Formula & Symmetry & Method & Result \\
\hline
Sn3Si2Ge & I-4m2 & GFN1-xTB (tight binding) & isotropic shear modulus μ (Hill approximation) 21.53 GPa; VRH-averaged elastic modulus E 58.20 GPa; elastic tensor component C11 96.44 GPa; elastic tensor component C12 50.72 GPa; elastic tensor component C13 54.78 GPa; elastic tensor component C33 78.70 GPa \\
In6SbAs4P & Cm & GFN1-xTB (tight binding) & isotropic shear modulus μ (Hill approximation) 14.27 GPa; VRH-averaged elastic modulus E 39.06 GPa; polycrystalline Poisson's ratio ν (Hill average) 0.368; empirical-model Hv 2.155 GPa; polycrystalline P-wave velocity 3.530 km s⁻¹; shear sound speed (polycrystalline) 1.611 km s⁻¹ \\
Ga2Al2Sb3As & Fmm2 & DFT-PBEsol & isotropic shear modulus μ (Hill approximation) 32.15 GPa; VRH-averaged elastic modulus E 81.15 GPa; largest normal-mode wavenumber at the simulation cell's Brillouin-zone center 339.1 cm-1; alloy formation enthalpy from the P-4m2 parent compounds GaAlSb2 and GaAlAs2 13.47 meV atom⁻¹ \\
Cd5Se4Te & I-4m2 & MACE-MPA-0 (machine-learned potential) & isotropic shear modulus μ (Hill approximation) 12.91 GPa; VRH-averaged elastic modulus E 34.80 GPa; elastic tensor component C11 59.83 GPa; elastic tensor component C12 21.81 GPa; elastic tensor component C13 33.28 GPa; elastic tensor component C33 46.74 GPa \\
VGaSb & P3112 & PET-OMat-S (machine-learned potential) & isotropic shear modulus μ (Hill approximation) 73.58 GPa; VRH-averaged elastic modulus E 184.5 GPa; elastic tensor component C11 208.5 GPa; elastic tensor component C12 62.52 GPa; elastic tensor component C13 85.82 GPa; elastic tensor component C33 248.3 GPa \\
NaInF4 & R-3m & SevenNet-0 (machine-learned potential) & isotropic shear modulus μ (Hill approximation) 21.84 GPa; VRH-averaged elastic modulus E 58.22 GPa; elastic tensor component C11 102.5 GPa; elastic tensor component C12 64.61 GPa; elastic tensor component C13 34.10 GPa; elastic tensor component C33 72.41 GPa \\
CdZn3S2Te2 & Cmm2 & Stillinger-Weber (force field) & isotropic shear modulus μ (Hill approximation) 30.78 GPa; VRH-averaged elastic modulus E 81.12 GPa \\
In7P5As2 & R3m & GFN1-xTB (tight binding) & isotropic shear modulus μ (Hill approximation) 20.87 GPa; VRH-averaged elastic modulus E 56.37 GPa; elastic tensor component C11 95.06 GPa; elastic tensor component C12 48.83 GPa; elastic tensor component C13 43.66 GPa; elastic tensor component C33 103.0 GPa \\